{"compound": "Rh3Nb2Ta", "space_group": "P4/mmm, no. 123", "method": "HSE06", "remark": "doubtful: it includes the strain energy of another functional's geometry", "formation energy [eV per atom]": -0.57}
{"compound": "ZnPb3S4", "space_group": "Amm2, no. 38", "method": "r2SCAN", "formation energy [eV per atom]": -0.60}
{"compound": "YCaPS", "space_group": "R3m, no. 160", "method": "HSE06", "remark": "doubtful: it includes the strain energy of another functional's geometry", "formation energy [eV per atom]": -1.99}
{"compound": "Ga3Al2P3N2", "space_group": "R3m", "method": "PBEsol", "formation energy [eV per atom]": -0.36}
{"compound": "RuCuAl2", "space_group": "Cmme", "method": "MS0", "formation energy [eV per atom]": -0.56}
{"compound": "Nb3C2", "space_group": "C2/m, no. 12", "method": "PET-MAD-S 1.6 (machine-learned potential)", "formation energy [eV per atom]": -0.69}
{"compound": "BiMg3ClI2", "space_group": "Pm, no. 6", "method": "PBEsol", "formation energy [eV per atom]": -0.89}
{"compound": "Nb2S5", "space_group": "P21/m, no. 11", "method": "optB88-vdW", "remark": "doubtful: it includes the strain energy of another functional's geometry", "formation energy [eV per atom]": -0.88}
{"compound": "Nb4W3Mo2", "space_group": "P-3m1", "method": "HSE06", "formation energy [eV per atom]": -0.10}
{"compound": "AgRb5SOTe", "space_group": "P4mm, no. 99", "method": "r2SCAN", "formation energy [eV per atom]": -1.07}
{"compound": "PbZr3O8", "space_group": "I-42m, no. 121", "method": "PBEsol", "formation energy [eV per atom]": -2.82}
{"compound": "HfTlCsF6", "space_group": "P312, no. 149", "method": "PET-MAD-S 1.6 (machine-learned potential)", "formation energy [eV per atom]": -3.41}